Simulation summary

## Cu₃O₄ [C2/m]
r2SCAN+U+rVV10 results
K0: 136 GPa

## BiSb₃S₆ [P2₁/m]
r2SCAN+rVV10 results
K0: 35 GPa

## Li5AgO4 [Fddd]
DFT (r2SCAN) results
K0: 83 GPa

## Li₃Ga₄Se₈ [P-4]
r2SCAN+rVV10 results
K0: 33 GPa

## Sc₃As₂ [Pnma]
DFT (r2SCAN) results
K0: 91 GPa

## SrNi₃Rh₃As₄ [P-6m2]
DFT (LDA) results
K0: 185 GPa

## Pd5Bi2 [C2/m]
DFT (r2SCAN) results
K0: 125 GPa

## Ti3TcRu2 [Cmmm]
DFT (r2SCAN) results
K0: 225 GPa

## BaHfTe₂ [P6₃/mmc]
r2SCAN+rVV10 results
K0: 58 GPa

## Pt₆Ga₅Al [P-62m]
DFT (r2SCAN) results
K0: 158 GPa

## HfTiNbC₃ [Imm2]
DFT (PBEsol) results
K0: 278 GPa

## Ti₅Pd₂₅Te₈ [I4/m]
DFT (PBEsol) results
K0: 52 GPa

## Ti₇CdC₆H₂ [R-3m]
DFT (LDA) results
K0: 186 GPa

## Bi2Mg4O9 [P-3c1]
DFT (r2SCAN) results
K0: 141 GPa

## FeRh2Zn [P4/mmm]
DFT (r2SCAN) results
K0: 208 GPa

## Ca3SiO5 [P63mc]
DFT (r2SCAN) results
K0: 105 GPa

## Al₂₀AsN₁₉ [Pm]
DFT (r2SCAN) results
K0: 197 GPa

## La₂NiGeO₆ [P2₁/c]
r2SCAN+U results
K0: 168 GPa

## Ni₂PtCu₂Al₅ [P4/mmm]
DFT (r2SCAN) results
K0: 163 GPa

## Ta3Nb7Pd16 [Pmmm]
DFT (r2SCAN) results
K0: 209 GPa

## BiCu2O3 [P21/m]
r2SCAN+U+rVV10 results
K0: 65 GPa

## Sr₃CuO₂(O₂)₂ [P2₁/c]
r2SCAN+U+rVV10 results
K0: 98 GPa

## ZnAl₂P₂S [P3m1]
DFT (r2SCAN) results
K0: 85 GPa

## SrCa₂Al₂N₄ [Pnna]
DFT (r2SCAN) results
K0: 101 GPa

## ErPt [Pnma]
DFT (r2SCAN) results
K0: 118 GPa

## neodymium monosilicate [C2/c]
DFT (r2SCAN) results
K0: 86 GPa

## ZrCuGa [F-43m]
DFT (r2SCAN) results
K0: 123 GPa

## CeHf₇O₁₆ [P-1]
DFT (r2SCAN) results
K0: 207 GPa

## rutile-type zirconia [P4₂/mnm]
r2SCAN+rVV10 results
K0: 217 GPa
expt.: ZrO2 (phase not stated): bulk modulus = 212 GPa

## ZrPH [P4/nmm]
DFT (r2SCAN) results
K0: 122 GPa

## ordered Ge₀.₅Si₀.₅ [P3₁12]
DFT (r2SCAN) results
K0: 76 GPa

## PbGaF₇ [Imma]
r2SCAN+rVV10 results
K0: 37 GPa